Computed values

Crystal; Symmetry; Method; HSE06 volume at 300 K including vibrational effects [Å³ per atom]; Proportion of the positive thermal expansion contribution cancelled by negative-Grüneisen phonons at 300 K in HSE06 [%]
Co2Hf2SbAs; I-42d; first-order quasi-harmonic phonons in HSE06 (with r2SCAN's k-mesh correction); 17.14; 0.00
Mg5SeS4; R3m; first-order quasi-harmonic phonons in HSE06+D3 (with r2SCAN's k-mesh correction); 17.56; 0.00
CuZrNS; R-3m; first-order quasi-harmonic phonons in HSE06 (with r2SCAN's k-mesh correction); 14.43; 0.00